First-principles data

MgCp2 adsorbed on bare cubic TaN(100), distorted, undissociated, 0.65 molecules/nm² by rev-vdW-DF2 (remark: partly dissociated, with a bond stretched by over 18%; the thin slab distorts; the surface is metastable, as it has a lower form) -> shortest bond from adsorbate C to surface Ta 2.30 Å